Computed values

Li3OCl in Pm-3m | DD-r2SCANH | minimum direct energy gap less the fundamental gap with the dielectric-dependent hybrid DD-r²SCANH: 0.00 eV
KIrGe in Cmcm | DFT (r2SCAN) | magnetic moment per atom: 0.0 μB/atom
GaN: GaN with 1 C, 1 Mg and 1 H added, and 1 Ga and 2 N removed, structure 27edab | PBEsol | energy relative to the initial configuration: -0.35 eV
Hg₃Hf₅C₄ in #164 | r2SCAN+rVV10 | volume per atom: 16 Å³ per atom